First-principles data

* TaN (P-62m, hexagonal), interstitial Br diffusion, equilibrium configuration Br replacing N (host N ejected), highest transition state on the [001] path, 5 Ta and 6 N nearest neighbours, N sublattice displaced off ideal sites: r2SCAN meta-GGA QTAIM atomic charge q(Br) -0.81 e, Bader atomic volume of bromine 16.4 Å³
* adsorbate-free Cu(111), Br atom (in BrGa; bonded to Ga) of reacted GaBr3 (split into BrGa (on Cu) and 2 × Br (on Cu)), adsorbate coverage of 1.14 per nm²: r2SCAN on r2SCAN+rVV10 geometries (remark: other products may be lower) ground-state Bader charge of Br -0.47 e
* bare GaN(10-10), Br atom (bonded to H, and to Ga of the surface) of intact adsorbed HBr, coverage 1.01 per nm²: r2SCAN on r2SCAN+rVV10 geometries (remark: at best metastable, as a reacted form is lower) ground-state Bader charge of Br -0.08 e, Bader charge on Br in the core-hole state, including the charge of the hole 0.38 e, core-hole-induced increase in the adsorbate's Bader electron count (overestimates CT) 0.29
* added bromine atom in amorphous WSi₂, in one cell, at the most stable site, with nearby atoms W 2.48, W 2.52, Si 2.81, Si 2.81 Å away: r2SCAN meta-GGA (remark: a most stable site has a host atom moved to another place, and a lower one may have been missed; a learned potential made the glass) Bader charge Q_B of bromine -0.53 e, approximate partial atomic volume of bromine 19.1 Å³, maximum atomic displacement in the host (occurring for Si) 2.32 Å
* AlTi (P4/mmm, tetragonal), interstitial Br diffusion, rate-limiting saddle for three-dimensional diffusion, Br bonded to 3 Al and 3 Ti, with host Al and Ti atoms pushed off their ideal sites: r2SCAN meta-GGA (remark: run without spin, though r2SCAN would give the crystal moments) QTAIM atomic charge q(Br) -1.35 e, Bader atomic volume of bromine 20.8 Å³